At the BLYP level, a neutral Ga-on-In antisite (site 1 of 4) in In2GaSbAs2 (P3m1) (48-atom cell, from the pure elements) (remark: doubtful: it includes the strain energy of another functional's geometry) shows a defect formation energy of -0.22 eV. According to PBE, neutral antisite Ga on the Sc sublattice in GaInO6Sc2 (P-3m1, #164) (vs. pure elements, 30 atoms/cell) (remark: doubtful: it includes the strain energy of another functional's geometry) has a defect formation energy of 3.71 eV. According to optB88-vdW, a neutral Se vacancy (next to 3 W) in HfWS2Se2 (P3m1) (24-atom cell, from the pure elements) (remark: doubtful: it includes the strain energy of another functional's geometry) has a defect formation energy of 3.71 eV. At the SevenNet-0 (machine-learned potential) level, a neutral missing N atom (site 4 of 4) in N7Ti4Zr3 (C2/m, #12) (vs. pure elements, 42 atoms/cell) shows a defect formation energy of 3.10 eV. According to PET-OMAD-S (machine-learned potential), a neutral missing In atom in AuInPd3Sn (P3m1, #156) (vs. pure elements, 36 atoms/cell) has a defect formation energy of 1.74 eV. At the r2SCAN+rVV10 level, neutral antisite Ge on the Ti sublattice (site 2 of 2) in GeO8Ti2Zr (Pm, #6) (vs. pure elements, 24 atoms/cell) (remark: doubtful: it includes the strain energy of another functional's geometry) shows a defect formation energy of 4.75 eV. At the optB88-vdW level, a neutral Ge vacancy (site 1 of 10) in Ge13Si3 (Cm) (32-atom cell, Ge-rich) (remark: doubtful: it includes the strain energy of another functional's geometry) shows a defect formation energy of 1.52 eV. According to PBE, neutral antisite As on the Ga sublattice (next to 3 As and 1 P) in AlAsGa2P2 (P3m1, #156) (vs. pure elements, 24 atoms/cell) (remark: doubtful) has a defect formation energy of 2.06 eV. At the PET-MAD-S 1.6+D3(BJ) (machine-learned potential) level, a neutral interstitial F atom in MoS2Se2W (P-6m2, #187) (vs. pure elements, 24 atoms/cell) shows a defect formation energy of 0.07 eV. According to PBEsol, a neutral missing Ge atom (site 1 of 8) in ordered Si0.5Ge0.5 (Pm, #6) (Si-rich limit, 32-atom supercell) (remark: doubtful: it includes the strain energy of another functional's geometry) has a defect formation energy of 2.78 eV. At the r2SCAN level, a neutral missing Te atom in GeLi2O6Te (R3, #146) (vs. pure elements, 40 atoms/cell) (remark: doubtful: it includes the strain energy of another functional's geometry) shows a defect formation energy of 11.71 eV. At the PBE level, a neutral Sb vacancy in RuSbAs (Pmn21) (under -1% of biaxial strain in the (010) plane (on the ordered crystal's own axes), 24-atom cell, from the pure elements) shows a defect formation energy of 2.44 eV. According to PBEsol, a neutral Ge interstitial in SnGePAs (Cm) (36-atom cell, from the pure elements) (remark: doubtful) has a defect formation energy of 1.38 eV. According to PBEsol, a neutral missing Rh atom in Co3Fe4Rh (P4/mmm, #123) (vs. pure elements, 32 atoms/cell) has a defect formation energy of 1.43 eV. At the vdW-DF2 level, a neutral missing Zn atom (site 2 of 2) in Al3GaO8Zn2 (Cm, #8) (vs. pure elements, 28 atoms/cell) (remark: doubtful: it includes the strain energy of another functional's geometry) shows a defect formation energy of 5.38 eV. At the LDA level, a neutral missing Se atom (next to 3 Cd and 1 Zn) in Cd3S4Se2Zn3 (P3m1, #156) (vs. pure elements, 36 atoms/cell) (remark: doubtful: it includes the strain energy of another functional's geometry) shows a defect formation energy of 2.81 eV. At the r2SCAN level, a neutral missing Ti atom in SnTi2Zn (Pmmm, #47) (vs. pure elements, 32 atoms/cell) (remark: doubtful: it includes the strain energy of another functional's geometry) shows a defect formation energy of 1.41 eV. At the MACE-MPA-0 (machine-learned potential) level, a neutral interstitial H atom in MgO (magnesium oxide) (Pm-3n, #223) (Mg-rich limit, 24-atom supercell) shows a defect formation energy of 1.00 eV. According to revPBE, a neutral N interstitial in Pd (Fm-3m) (27-atom cell, from the pure elements) (remark: doubtful: it includes the strain energy of another functional's geometry) has a defect formation energy of 2.39 eV. According to PBEsol, a neutral missing Si atom (next to 1 Mo, 5 Si, 3 Ta and 1 W) in MoSi6TaW (Fmm2, #42) (vs. pure elements, 27 atoms/cell) has a defect formation energy of 3.18 eV. At the MACE-MPA-0 (machine-learned potential) level, a neutral missing K atom in K2NbO6Ta (Pm, #6) (vs. pure elements, 30 atoms/cell) shows a defect formation energy of 3.57 eV. According to PBEsol, a neutral missing In atom (next to 1 P and 3 Sb) in ordered InP0.25Sb0.75 (Pmm2, #25) (vs. pure elements, 32 atoms/cell) (remark: doubtful) has a defect formation energy of 2.12 eV. According to PBE, a neutral interstitial O atom in AlGaIn2N4 (I-4, #82) (vs. pure elements, 32 atoms/cell) has a defect formation energy of 0.93 eV. According to SevenNet-l3i5 (machine-learned potential), a neutral missing Nb atom in N3NbTi2 (I4/mmm, #139) (vs. pure elements, 30 atoms/cell) has a defect formation energy of 0.96 eV.